Calculated properties

compound  system  method  breaking O-H bond distance at the TS [Å]  magnitude of the TS imaginary frequency with the slab atoms held fixed [1/cm]  q_Bader(ads) at the TS [e]  ZPE difference between transition state and initial state [eV]
dissociation of adsorbed CH3OH into adsorbed CH3O and H on the Ru(0001) surface precovered with 1.9 MeCp ligands per nm²  surface cell area 1.59 nm²  rev-vdW-DF2  1.40  1138  -0.40  -0.22